Computed values

| compound | space group | system | method | remark | result |
|---|---|---|---|---|---|
| 4H-silicon carbide | - | Ca atom occupying a Si lattice site (CaSi), position 2a, x/a = 0, y/b = 0, z/c = 0 | r2SCAN with HSE06 band edges | - | zero-phonon transition energy for hole capture by the q = -2 defect 1.76 eV; reorganization energy for hole capture by the q = -2 defect 0.28 eV; mean phonon energy of the q → q + 1 hole-capture transition with q = -2 66 meV; S (Huang–Rhys, lower bound) for h⁺ capture at q = -2 4.3; classical energy barrier for hole capture by multiphonon emission at charge -2 1.93 eV; peak emission energy E_em for hole capture at charge -2 (if radiative) 1.47 eV |
| TiGeO4 | P21/c | interstitial Ge | r2SCAN with HSE06 band edges | further charges may be stable | zero-phonon transition energy for hole capture by the q = +3 defect 2.94 eV; reorganization energy for hole capture by the q = +3 defect 0.74 eV; mean phonon energy of the q → q + 1 hole-capture transition with q = +3 85 meV; S (Huang–Rhys, lower bound) for h⁺ capture at q = +3 8.7; classical energy barrier for hole capture by multiphonon emission at charge +3 1.64 eV; peak emission energy E_em for hole capture at charge +3 (if radiative) 2.20 eV |